## Mn2NiZn [P4/mmm], +2% uniaxial strain along [100], other dimensions held
DFT-PBE results
mean nearest-neighbour distance: 2.569 Å
shortest Zn–neighbor distance in the first coordination shell: 2.647 Å
longest Zn bond length in the first coordination shell: 3.068 Å

## Ag5InAsO6 [P312, trigonal], ε_biax = +1.5% in the (0001) plane, all other strains zero
DFT-PBEsol results
mean nearest-neighbour distance: 2.068 Å
shortest In–neighbor distance in the first coordination shell: 2.205 Å
longest In bond length in the first coordination shell: 2.205 Å

## Ga3Al4P2As5 [Cm], -3% biaxial strain in the (010) plane, other dimensions held
DFT-PBEsol results
mean nearest-neighbour distance: 2.360 Å
shortest As–neighbor distance in the first coordination shell: 2.389 Å
longest As bond length in the first coordination shell: 2.407 Å

## CoNi3Al4 [R-3m, rhombohedral], ε_biax = +3% in the (0001) plane, all other strains zero
DFT-PBEsol results
mean nearest-neighbour distance: 2.458 Å
shortest Co–neighbor distance in the first coordination shell: 2.467 Å
longest Co bond length in the first coordination shell: 2.534 Å